DFT results

With RPBE//rev-vdW-DF2, we obtain for adsorbed CH3NH on Al-terminated RuAl(100) (remark: the same calculation in rev-vdW-DF2 missed its lab check) a formation energy w.r.t. CH4(g) + NH3(g) + H2(g) of 0.46 eV.